{"formula": "wurtzite GaN", "sg": "P6_3mc", "case": "vacancy-tin pair (V_Ga–Sn_Ga), charge +1, spin 3/2, about Cs symmetry, nucleus: N with 3 Ga at 1.93 to 1.95 Å, 3.63 Å from the atom with the most spin", "xc": "r2SCAN on HSE06 geometries", "remark": "the ground state is unsure; in a test radical the isotropic part was over 25% off the all-electron value", "¹⁴N isotropic hyperfine coupling constant [MHz]": 19.6, "¹⁴N anisotropic hyperfine constant b (A∥ = a + 2b) [MHz]": 12.4}
{"formula": "Ru", "sg": "P6_3/mmc", "case": "periodically ordered alloy containing 1 Zr_Ru per 16 Ru lattice sites, Ru15Zr (P-6m2), uncharged cell, stretched in the [0001] direction with all other strains free to relax", "xc": "r2SCAN", "remark": "run without spin, though a magnetic state lies lower at the highest stress", "transverse strain ε_[2-1-10] under an applied tensile strain of 11.2% [%]": -2.2, "transverse strain ε_[2-1-10] under an applied tensile strain of 12.5% [%]": -2.4, "transverse strain ε_[2-1-10] under an applied tensile strain of 15% [%]": -2.8}
{"formula": "Si3N4/Al0.25Ga0.75N stack with interfaces on the polar Al0.25Ga0.75N faces", "case": "Si atom (bonded to 3 N at 1.64 to 1.69 Å; 2.1 Å from the defect's centre; 1.8 Å into the amorphous Si3N4 from the interface at the metal face (0001) of Al0.25Ga0.75N) at an N vacancy (charge +3; 1.2 Å into the amorphous Si3N4 from the interface at the metal face (0001) of Al0.25Ga0.75N) in a stack", "xc": "HSE06", "remark": "one small model of the interface", "IAO partial charge on Si in the ground state [e]": 1.49}
{"formula": "Al2SbAs", "sg": "P-4m2", "case": "zinc at the aluminum position (Zn_Al), ordered phase of the alloy", "xc": "r2SCAN+rVV10 with HSE06 band edges", "remark": "spin-orbit coupling matters here, and is left out; not converged with the cell's size; may be too deep; only probably shallow; this method missed its lab check", "acceptor ionization energy (0/−1) [eV]": 0.17, "trap depth Ec − Et (0/−1) [eV]": 1.17}
{"formula": "zincblende GaP", "sg": "F-43m", "case": "ruthenium at the gallium position (Ru_Ga), charge -1, spin 1, about C3v symmetry, nucleus: P with 1 Ru at 2.30 Å and 3 Ga at 2.33 to 2.37 Å, 2.3 Å from the atom with the most spin, mean of 3 alike", "xc": "PBEsol on HSE06 geometries", "remark": "the ground state is unsure; the isotropic part lacks core polarization; in a test radical the isotropic part was over 25% off the all-electron value", "A_iso(³¹P) [MHz]": 50.4, "dipolar ³¹P hyperfine coupling T (A∥ = A_iso + 2T) [MHz]": 12.6}
{"formula": "amorphous indium-zinc oxide (1:1 In:Zn)", "case": "Zn atom (bonded to 4 O; 2.45 Å from the defect) at interstitial H (charge +1; as a hydroxyl; nearest metals Zn at 2.5 Å, Zn at 2.5 Å, Zn at 2.5 Å, In at 2.7 Å and In at 2.8 Å)", "xc": "r2SCAN", "remark": "not checked against measurements; a learned potential made the glass; includes a lasting rearrangement of the glass; without the cell's charged background, about 0.2 eV higher per unit of positive charge; with the core hole its sign may differ", "initial-state zinc 1s core-electron binding energy minus its mean value in the film without defects [eV]": 0.40, "Zn 1s binding energy shift in the initial-state approximation, relative to the same atom without the defect [eV]": 0.15}
{"formula": "adsorbate-free W (110) facet", "case": "F atom (bonded to W; F-W 1.87 Å) of intact adsorbed WF6, at a coverage of 0.88/nm²", "xc": "r2SCAN ΔSCF on r2SCAN+rVV10 geometries", "remark": "not checked against measurements; at best metastable, as a reacted form is lower; a charge-transfer final state, so the main line may lie higher", "ΔBE(F 1s) vs. F bonded to W in WF6(g) (adsorbate-free surface work function Φ added) [eV]": -4.67, "F 1s BE shift due to final-state effects, referenced to F bound to W in WF6 vapor (WF of the adsorbate-free surface added to the BE) [eV]": -2.60}
{"formula": "alpha-quartz SiO2", "sg": "P3_221", "case": "hydrogen-vacancy pair (H_i–V_Si), spin magnetic moments of 1 and 0 μB in charge states -2 and -3, respectively, metastable in charge state -3", "xc": "HSE06", "remark": "one charge is never the lowest (negative U); an unsure charge correction", "trap level Et − Ev (−2/−3) [eV]": 5.49, "trap depth Ec − Et (−2/−3) [eV]": 2.33}
{"formula": "bare AlN(10-10) surface", "case": "C atom (bonded to H and 2 C; C-C 1.38 to 1.39 Å; one of 2 alike) of intact adsorbed pyridine, at a coverage of 1.08/nm²", "xc": "HSE06 ΔSCF on r2SCAN+rVV10 geometries", "remark": "not checked against measurements; less sure, as electrons probably drifted into a level that the hole pulls down", "core-level C 1s binding-energy shift (relative to C bonded to H and 2 C in gaseous pyridine, the lower in binding energy of 2 such) [eV]": 0.24}
{"formula": "bare (111)-oriented Cu", "case": "band of the bend of CH bonded to two C and Ru (mixed with the skeletal bend at CH bonded to two C and Cu; bend of CH bonded to two C and Cu; the 6th highest in wavenumber of 6 such; 6 modes per cell) at the reacting site after the step RuCp2 → Ru(C5H5)* + C5H5*, computational cell 0.9 nm² in area", "xc": "rev-vdW-DF2", "remark": "not checked against measurements; the product may have lower forms", "out-of-plane IR intensity per cell [km/mol]": 13}
{"formula": "amorphous In-Ga-Zn oxide (In:Ga:Zn = 2:1:1)", "case": "O atom (neighbours In at 2.05 Å (which has 5 O), In at 2.09 Å (6 O), In at 2.19 Å (6 O); 2.94 Å from the defect) at an O vacancy (charge 0; the missing O was bonded to 1 In, 2 Ga and 1 Zn; nearest metals Ga at 1.6 Å, Ga at 1.6 Å, In at 2.2 Å, Zn at 2.4 Å and In at 3.7 Å)", "xc": "r2SCAN with a full core hole", "remark": "such values missed their lab check; a learned potential made the glass", "O K-edge XANES onset shift (same atom, with defect minus without) [eV]": -0.53, "E_centroid(with defect) − E_centroid(without defect) for the same atom's O K-edge absorption [eV]": 0.07}
{"formula": "initially bare Ir(111), after adsorbing 3.9 O per nm²", "case": "removal of one surface atom as Ir(g), 0.76 nm² cell", "xc": "r2SCAN+rVV10", "remark": "not checked against measurements; an upper bound", "energy cost of removal at the easiest site found, with any ligands abstracted from the surface [eV]": 8.87}
{"formula": "HfZrO4", "sg": "Pc", "case": "tantalum-nitrogen pair (Ta_Hf–N_O), polar orthorhombic phase, Hf and Zr in alternate (001) planes, charge +2, on the O site with 2 Hf at 2.04 to 2.13 Å and 1 Zr at 2.17 Å, atom: Ta with 6 O at 1.97 to 2.10 Å and 1 N at 2.13 Å, part of the defect", "xc": "r2SCAN", "ground-state partial charge on tantalum from Bader analysis [e]": 2.88}
{"formula": "YAl3N4", "sg": "Cm", "case": "Be on Al's site, an ordered alloy, on the 2a site with 4 N neighbours at a mean 1.92 Å", "xc": "r2SCAN", "remark": "this charge state isn't settled", "beryllium Bader net charge at a total defect charge of +3 [e]": 1.71, "beryllium Bader net charge at a total defect charge of +2 [e]": 1.71, "beryllium Bader net charge at a total defect charge of 0 [e]": 1.73, "beryllium Bader net charge at a total defect charge of -1 [e]": 1.73}
{"formula": "monoclinic Ga2O3", "case": "vacancy-lithium pair (V_O–Li_Ga), charge: -1 e, spin: 1/2, sites: O (CN = 3, mean d(O–Ga) = 1.91 Å) and Ga (CN = 6, mean d(Ga–O) = 2.00 Å), approx. symmetry: C1", "xc": "DD-PBE0 on HSE06 geometries", "remark": "this charge is never the stable one", "summed spin population Σρ(Ga) [electrons]": 0.62, "summed spin population Σρ(Li) [electrons]": 0.03, "summed spin population Σρ(O) [electrons]": 0.35}
{"formula": "Ni2Al3", "sg": "P-3m1", "case": "Re impurity, element-rich limits at μi = μi(pure element) or where a vacancy formation energy reaches zero, other compounds neglected", "xc": "RPBE on r2SCAN geometries", "remark": "the same calculation in r2SCAN missed its lab check", "equilibrium activation energy Q for diffusion via Ni vacancies in the Ni-rich limit, measured from its lowest-energy site [eV]": 4.80, "equilibrium activation energy Q for diffusion via Ni vacancies in the Al-rich limit, measured from its lowest-energy site [eV]": 2.62}
{"formula": "monoclinic HfO2", "sg": "P2_1/c", "case": "hydrogen-vacancy pair (H_i–V_Hf), spin-polarized, total moment 1 μB at charge state -2 and 0 μB at charge state -3", "xc": "r2SCAN", "remark": "one charge is never the lowest (negative U); the host also self-traps holes; such energies were too low in their lab check", "E_opt (vertical), hole photoionization to the valence band from charge -2 [eV]": 2.37}
{"formula": "amorphous 2:1:3 indium-gallium-zinc oxide", "case": "O atom (of a hydroxyl; neighbours Zn at 1.93 Å (which has 5 O), In at 2.10 Å (6 O); H at 0.973 Å; 0.97 Å from the defect) at interstitial H (charge +1; as a hydroxyl; nearest metals Zn at 2.6 Å, Ga at 2.8 Å, In at 2.8 Å, In at 2.8 Å and Ga at 2.9 Å), broadened by 1 eV, energy scale aligned to the experimental peak of ZnO", "xc": "r2SCAN with a full core hole", "remark": "such values missed their lab check; a learned potential made the glass; includes a lasting rearrangement of the glass", "E_onset (O K-edge, σ = 0.25 Mb) [eV]": 533.44, "O K-edge absorption centroid position in the 528–548 eV window [eV]": 539.54, "1st peak energy in O K-XANES (of 2 peaks) [eV]": 534.5, "O K-edge absorption peak energy (2nd of 2 peaks) [eV]": 538.3}
{"formula": "amorphous indium-gallium oxide (3:1 In:Ga)", "case": "O atom (neighbours In at 2.06 Å (which has 5 O), In at 2.09 Å (4 O), In at 2.14 Å (6 O); 3.53 Å from the defect) at an O vacancy (charge +2; the missing O was bonded to 3 In; nearest metals In at 2.5 Å, In at 2.6 Å, In at 2.9 Å, Ga at 3.1 Å and In at 3.2 Å)", "xc": "r2SCAN", "remark": "not checked against measurements; a learned potential made the glass; includes a lasting rearrangement of the glass; without the cell's charged background, about 0.2 eV higher per unit of positive charge; with the core hole its sign may differ", "initial-state oxygen 1s core-electron binding energy minus its mean value in the film without defects [eV]": 0.43, "O 1s binding energy shift in the initial-state approximation, relative to the same atom without the defect [eV]": 0.33}
{"formula": "gaseous LaEt2(NH2)", "case": "name: amidodiethyllanthanum", "xc": "binary-encounter-Bethe (BEB) theory on G0W0 levels//ωB97X-D3(BJ)", "remark": "not checked against measurements", "Maxwellian electron-impact ionization rate coefficient at Te = 2 eV [m³/s]": 1.7e-15, "Maxwellian electron-impact ionization rate coefficient at Te = 3 eV [m³/s]": 9.1e-15, "Maxwellian electron-impact ionization rate coefficient at Te = 5 eV [m³/s]": 4.4e-14, "Maxwellian electron-impact ionization rate coefficient at Te = 10 eV [m³/s]": 1.9e-13}
{"formula": "RhCp(CO)2 adsorbed on Rh(211) precovered with 11.2 H per nm²", "case": "slab area 1.78 × 10⁻¹⁴ cm² per cell", "xc": "RPBE//rev-vdW-DF2", "remark": "the same calculation in rev-vdW-DF2 missed its lab check on clean surfaces; an adsorbate's ring lies on the surface, and has nearly left its metal; a bond is so stretched that an adsorbate may be little more than its pieces; it may split as it lands", "coverage-induced change in adsorption energy from the clean surface (positive if weaker) [eV]": 1.38}
{"formula": "m-ZrO2", "case": "silver at the zirconium position (Ag_Zr), charge -2, spin 1/2, about C1 symmetry, nucleus: O with 3 Zr at 2.15 to 2.23 Å and 1 Ag at 2.21 Å, 2.21 Å from the atom with the most spin", "xc": "HSE06", "¹⁷O A_iso [MHz]": -50.9, "anisotropic ¹⁷O hyperfine coupling constant b (A∥ = a + 2b) [MHz]": -20.6, "¹⁷O quadrupole coupling constant [MHz]": -1.97, "electric field gradient asymmetry parameter": 0.28, "N↑ − N↓ in the atom's Voronoi cell [electrons]": 0.120, "atomic s spin population ρs (PAW sphere) [electrons]": 0.007}
{"formula": "CuAl2", "sg": "I4/mcm", "case": "randomly placed Rh atoms on Cu sites, 2.9 per 100 lattice sites, or 9% of the Cu sites, atoms at rest, averaged over directions", "xc": "PBEsol + Kubo-Greenwood", "residual electrical resistivity [μΩ cm]": 8.5, "concentration-normalised residual resistivity of the defects [μΩ cm per % of sites]": 3.0}
{"formula": "gas-phase protolysis Ni(Me-amd)2 + N2H4 → Ni(Me-amd)(NH2NH) + HMe-amd", "case": "HMe-amd: N,N'-dimethylacetamidine, Me-amd: N,N'-dimethylacetamidinate", "xc": "PW6B95-D3(BJ)//ωB97X-D3(BJ)", "remark": "the same calculation in ωB97M-V missed its lab check on activation energies; the saddle lies below the separated products", "activation enthalpy ΔH‡ at 298 K for the singlet pathway from isolated reactants [kJ/mol]": -23.2}
{"formula": "Ag", "sg": "Fm-3m", "case": "interstitial oxygen atom at the 1/2⟨110⟩ edge dislocation, b = 1/2⟨110⟩, line direction ⟨112⟩, slip plane (111), defect spacing of 9.9 Å along the line", "xc": "r2SCAN on PBEsol geometries", "remark": "this method missed its lab check", "defect–dislocation interaction energy, with attraction counted as positive [eV]": 0.39}
{"formula": "zircon-type ZrSiO4", "case": "vacancy-lanthanum pair (V_O–La_Zr), charge -2, spin 1/2, about Cs symmetry, nucleus: Zr with 7 O at 2.13 to 2.32 Å, with the most spin", "xc": "r2SCAN on HSE06 geometries", "remark": "hardly checked against measurements for such a metal; the orbital term is left out, and may be large; the isotropic part lacks core polarization; in a test radical the isotropic part was over 25% off the all-electron value", "Zr-91 spin-dipolar hyperfine constant A_dip (A∥ = A_iso + 2A_dip) [MHz]": -16.7}
{"formula": "AlAs", "sg": "F-43m", "case": "Fe_Al at the As core of the 30° Shockley partial dislocation, Burgers vector 1/6⟨112⟩, line along ⟨110⟩, glide plane (111), core structure: glide set, with its core atoms paired along the line, one defect per 16.1 Å of line", "xc": "r2SCAN", "remark": "not checked against measurements", "0/-1 charge-state transition energy in the bulk crystal, away from the dislocation, referenced to the bulk valence band edge [eV]": 0.98}
{"formula": "Ti(0001) (clean surface)", "case": "ordered monolayer of the phosphonic acid C4H11O3P (R-PO(OH)2 → RPO3H* + ½ H2, R = butyl), 2-molecule cell, 3.85 molecules/nm²", "xc": "BEEF-vdW on rev-vdW-DF2 geometries", "remark": "not checked against measurements; r2SCAN+rVV10's magnetism here may be an artefact", "bare-surface work function Φ0 [eV]": 4.53}
{"formula": "aqueous transformation of the reactants HCl and Sc(OH)2(NHScCl2(H2O))(H2O) into the products Sc(OH)2(NH2)(H2O) and ScCl3(H2O)", "case": "1 molar in pure water, molecules treated as undissociated, explicit solvent omitted", "xc": "ωB97M-V/SMD//B3LYP-D4", "remark": "checked against only a few measurements", "free-energy change ΔG from reactants to products at 25 °C [kJ/mol]": -87.2, "reaction energy (electronic, no ZPE or thermal corrections) [kJ/mol]": -79.1}
{"formula": "rutile SnO2", "sg": "P4_2/mnm", "case": "sulfur at the oxygen position (S_O), charge state 0, orientational average", "xc": "r2SCAN + T-matrix and Boltzmann transport", "remark": "this method missed its lab check", "phonon thermal conductivity at 300 K and a defect density of 1 × 10¹⁷ cm⁻³ [W m-1 K-1]": 47.1, "300 K lattice thermal conductivity at a defect density of 1E18 cm-3 [W m-1 K-1]": 46.9, "lattice heat conductivity for 1 × 10¹⁹ defects per cubic centimeter at 300 K [W m-1 K-1]": 45.4, "lattice thermal conductivity (LTC) with 1 × 10^20 defects/cm^3 at T = 300 K [W m-1 K-1]": 36.1, "lattice part of the thermal conductivity at 300 K with 1 × 10²¹ defects per cm³ [W m-1 K-1]": 18.4}
{"formula": "TiSi", "sg": "Pnma", "case": "Mn migration by the vacancy mechanism, on Ti's site, paired with a vacancy of Ti, axes b < c < a", "xc": "r2SCAN", "net Bader charge of the Mn atom in the transition state [e]": 0.54, "transition-state manganese magnetic moment [μ_B]": 3.16, "defect relaxation volume in the saddle-point configuration [Å³]": 2.1, "minimum Mn-Si distance at the transition state [angstrom]": 2.52, "minimum Mn-Ti distance at the transition state [angstrom]": 3.17}
{"formula": "bare NiO(100) surface", "case": "etch step PF3(g) → F (on 1 Ni) + PF2 (on 1 O), which forms POF2, where the POF2 is held as an anion (PF3 breaking its P-F bond), periodic surface cell, 1.38 nm² in area", "xc": "r2SCAN+rVV10", "remark": "no Hubbard U", "zero-point correction to the activation barrier (from an intermediate) [eV]": -0.01, "zero-point contribution to the energy of the transition state above the separated reactants [eV]": 0.01, "zero-point energy correction to the reaction energy, from separated reactants to product [eV]": 0.02}